Task: estimate the hybrid DFT (HSE06) result for YBO2Se (space group Cmc21) (+1.2% uniaxial strain along [010]) (remark: doubtful).
Answer: reciprocal of the direction-averaged inverse hole effective mass 0.691 m_0

Task: estimate the rVV10 result for C₁₀H₈ClN₃ (space group P1̄, No. 2).
Answer: reciprocal of the direction-averaged inverse hole effective mass 3.789 m_0

Task: estimate the mTASK result for AgCsBr₂ (space group P4/nmm, No. 129).
Answer: reciprocal of the direction-averaged inverse hole effective mass 1.143 m_0

Task: estimate the r2SCAN+D3(BJ) result for W₂HfSe₈ (space group P3̄m1, No. 164).
Answer: reciprocal of the direction-averaged inverse hole effective mass 0.559 m_0

Q: What does GLLB-SC give for As₂SO₂ (space group C2, No. 5)?
A: The reciprocal of the direction-averaged inverse hole effective mass is 1.200 m_0.

Task: estimate the DFT (r2SCAN) result for Pt₂SnTiS₈ (space group C2/m, No. 12) (uniaxially strained by +1.6% along [001], zero transverse strain) (remark: doubtful).
Answer: reciprocal of the direction-averaged inverse hole effective mass 0.856 m_0

Q: What does rVV10 give for Ge₂H₁₂B₂N₂ (space group P2₁/c, No. 14) (remark: doubtful)?
A: The reciprocal of the direction-averaged inverse hole effective mass is 1.573 m_0.

Task: estimate the PBEsol+D3(BJ) result for HgN6 (space group P21/c) (+1.5% biaxial strain in the (100) plane).
Answer: reciprocal of the direction-averaged inverse hole effective mass 2.437 m_0